[MACE-MPA-0 (machine-learned potential)] HgMg3S2Se2 (Pmm2): E_f = -1.03 eV/atom
[DFT-HSE06] Ag2ZnSiS2Se2 (Fmm2): E_f = -0.53 eV/atom